compound; space group; functional; remark; enthalpy of mixing ΔH_mix from the I4/mmm end members Au₈Sn and Ag₈Sn [meV/atom]
Ag₇AuSn; Imm2; PBEsol+D3(BJ); doubtful: it includes the strain energy of another functional's geometry; -18.30